Simulation summary

- ZrHfS₃Se in Cm, no. 8: r2SCAN+D3(BJ) volumetric mass density 5.302 g cm⁻³, nearest-neighbor distance averaged over all atoms 2.559 Å, lattice constant a 24.67 Å, lattice constant b 3.675 Å, lattice constant c 6.362 Å, angle between the a and c axes of the conventional cell 104.9 deg
- Ba2Ga2O5 in Ima2, on the lattice of Ba2In2O5: mTASK electron band mass 0.26 m_e